{"compound": "Ag2Al2S3Se", "space_group": "C2", "system": "electron transport", "method": "HSE06 + SOC", "largest ratio of power factor to scattering time at 300 K [×10¹⁰ W/(m K² s)]": 1.9, "largest ratio of power factor to scattering time at 600 K [×10¹⁰ W/(m K² s)]": 5.3, "largest ratio of power factor to scattering time at 900 K [×10¹⁰ W/(m K² s)]": 9.5}
{"compound": "cesium octahydrotriborate (CsB3H8)", "space_group": "Cmcm", "method": "r2SCAN meta-GGA", "remark": "without LO-TO splitting", "highest phonon wavenumber at q = 0 (without LO–TO splitting) [1/cm]": 2556}
{"compound": "Ba2O6SeSr", "space_group": "Fm-3m", "method": "r2SCAN meta-GGA", "static εr": 17}
{"compound": "Ga3Ge2RuScY2", "space_group": "Amm2", "method": "r2SCAN meta-GGA", "Drude plasma energy [eV]": 1.9, "root-mean-square Fermi velocity [×10⁶ m/s]": 0.33, "sum of the spin-up and spin-down DOS at the Fermi energy [per eV per atom]": 0.25, "electron–phonon coupling constant λ": 0.23, "transport e-ph coupling strength (λtr)": 0.23, "median phonon energy weighted by α_tr²F(ω)/ω [meV]": 19}
{"compound": "Li2Si3O7", "space_group": "Pbcm", "system": "at 300 K", "method": "r2SCAN meta-GGA", "lattice thermal conductivity [W/(m K)]": 4.3, "isotope-pure lattice thermal conductivity (LTC) [W/(m K)]": 4.4, "lattice thermal conductivity at a crystallite size of 100 nm [W/(m K)]": 3.6, "thermal diffusivity α (lattice only) [mm²/s]": 2.0, "isochoric heat capacity Cv [MJ/(m³ K)]": 2.15, "heat-capacity-weighted anharmonic phonon linewidth as a percentage of frequency": 1.9}
{"compound": "Cr2O6Zn", "space_group": "C2/m", "system": "at a temperature of 300 K", "method": "r2SCAN+U", "phonon frequency below which 50% of the heat is carried [1/cm]": 87, "phonon frequency below which 90% of the heat is carried [1/cm]": 613}
{"compound": "Ba3Lu4O9", "space_group": "R3", "method": "r2SCAN meta-GGA", "maximum longitudinal piezoelectric modulus e [C m⁻²]": 0.57, "largest longitudinal piezoelectric charge coefficient [pC/N]": 2.3, "largest shear piezoelectric strain coefficient [pC/N]": 4.6, "unsigned hydrostatic piezo coefficient dh [pC/N]": 2.7, "effective g33 along the optimum direction [mV m/N]": 12.4, "largest squared electromechanical coupling coefficient for thickness vibration [%]": 0.3}
{"compound": "Pt2SiTm", "space_group": "Pnma", "method": "r2SCAN meta-GGA", "root-mean-square Fermi velocity [×10⁶ m/s]": 0.41, "logarithmic average phonon frequency ω_log [meV]": 11, "Allen–Dynes root-mean-square phonon frequency ω2 [meV]": 18, "λ⟨ω²⟩ [meV²]": 140, "median phonon energy weighted by α²F(ω)/ω [meV]": 10, "ħω_max [meV]": 46}